{"formula": "wurtzite ZnO co-doped with Na (4.17% of cation sites) and Al (4.17% of cation sites)", "case": "zero pressure, single Zn44Na2Al2O48 SQS realization, lowest switching path found with all atoms free to move independently, 48 f.u.", "xc": "HSE06 on r2SCAN+rVV10 geometries", "remark": "not checked against measurements", "polarisation switching barrier [meV per formula unit]": 47.5}